First-principles data

LiCd [No. 166] / PBE+D3 (remark: doubtful: it includes the strain energy of another functional's geometry) / heat of formation -0.19 eV atom⁻¹
SnGeSi [No. 44], (1 0 0) surface plane, 8.3 Å layer with hydrogen surface passivation / PBE+D3 / ionization potential 4.42 eV
wurtzite indium phosphide, (10$\bar{1}$0) surface plane, d$_{slab}$ = 14.6 Å / revPBE+D3(BJ) / E$_{vac}$ − E$_{CBM}$ 4.05 eV; vs experiment: InP (cubic, F-43m): electron affinity = 4.38 eV
Si$_{2}$CGe [No. 31], (1 0 0) surface plane, d$_{slab}$ = 3.4 Å / GGA-PBEsol / ionization potential 4.86 eV